* NaCsSeO4 (space group I-4): r²SCAN (remark: doubtful) reciprocal of the direction-averaged inverse hole effective mass 6.405 m_e
* Ba2Sr2Bi2O (space group I4/mmm): r²SCAN reciprocal of the direction-averaged inverse hole effective mass 0.263 m_e, highest phonon frequency at q = 0 for the cell used in the calculation 223.1 cm^-1
* Sb3AsO4F4 (space group P1): LDA reciprocal of the direction-averaged inverse hole effective mass 1.277 m_e
* Rb3At2IBr3Cl3 (space group Cm): PBEsol (remark: doubtful) reciprocal of the direction-averaged inverse hole effective mass 1.193 m_e
* BaPbSe2 (space group P6_3/mmc): PBEsol reciprocal of the direction-averaged inverse hole effective mass 0.464 m_e, G_Hill 22.54 GPa, aggregate Young's modulus Y (VRH) 58.04 GPa, elastic tensor component C11 64.82 GPa, elastic tensor component C12 31.93 GPa
* MgZn3Se2Te2 (space group P3m1): r²SCAN reciprocal of the direction-averaged inverse hole effective mass 0.339 m_e
* Ca2Zn2AsS2Cl (space group Imm2): r²SCAN reciprocal of the direction-averaged inverse hole effective mass 0.791 m_e
* RbGaSbH (space group P3m1): PBEsol reciprocal of the direction-averaged inverse hole effective mass 0.106 m_e, G_Hill 17.49 GPa, aggregate Young's modulus Y (VRH) 43.29 GPa, elastic tensor component C11 72.76 GPa, elastic tensor component C12 21.02 GPa
* Sr2MgSbAs (space group Cmc2_1): AK13 reciprocal of the direction-averaged inverse hole effective mass 0.623 m_e
* TiCoBi (space group F-43m): PBEsol reciprocal of the direction-averaged inverse hole effective mass 0.667 m_e, G_Hill 59.85 GPa, aggregate Young's modulus Y (VRH) 156.9 GPa, elastic tensor component C11 247.2 GPa, elastic tensor component C12 83.28 GPa
* Pb2F2ClBr (space group P4mm): HLE16 reciprocal of the direction-averaged inverse hole effective mass 1.851 m_e
* Cs2NaInCl4 (space group P2/m): rSCAN reciprocal of the direction-averaged inverse hole effective mass 1.310 m_e
* In3Al2As5 (space group Imm2): LDA (remark: doubtful: the gap is so narrow that the bands may be inverted) reciprocal of the direction-averaged inverse hole effective mass 0.057 m_e
* KGeH3 (germylpotassium) (space group R3m): r²SCAN reciprocal of the direction-averaged inverse hole effective mass 0.517 m_e
* AuAgS4 (space group P2/c): PBEsol (remark: doubtful: the gap is so narrow that the bands may be inverted) reciprocal of the direction-averaged inverse hole effective mass 0.502 m_e
* Ba2SrO3 (space group Cmcm): mBEEF (remark: doubtful) reciprocal of the direction-averaged inverse hole effective mass 0.959 m_e
* Hf3Se2S3Te (space group P1): MN12-L reciprocal of the direction-averaged inverse hole effective mass 0.373 m_e
* Sr2TeI2 (space group P-3m1): LDA reciprocal of the direction-averaged inverse hole effective mass 0.551 m_e, G_Hill 9.55 GPa, aggregate Young's modulus Y (VRH) 24.68 GPa, elastic tensor component C11 37.59 GPa, elastic tensor component C12 13.80 GPa
* NaLuPo2 (space group R-3m): vdW-DF-C09 reciprocal of the direction-averaged inverse hole effective mass 0.183 m_e, G_Hill 20.39 GPa, aggregate Young's modulus Y (VRH) 50.51 GPa, elastic tensor component C11 68.88 GPa, elastic tensor component C12 18.65 GPa
* ordered Cs0.75K0.25Au (space group Pm-3m): r2SCAN-L reciprocal of the direction-averaged inverse hole effective mass 0.600 m_e
* Cs2Sb2STe2Se (space group P1): r²SCAN reciprocal of the direction-averaged inverse hole effective mass 1.427 m_e
* Be2GeSiAs4 (space group I-4): BLYP reciprocal of the direction-averaged inverse hole effective mass 0.212 m_e
* BaZnH2O2At2 (space group Cm): r2SCAN+rVV10 reciprocal of the direction-averaged inverse hole effective mass 1.078 m_e
* Cs2Ca2Br5Cl (space group Amm2): r²SCAN (remark: doubtful) reciprocal of the direction-averaged inverse hole effective mass 1.559 m_e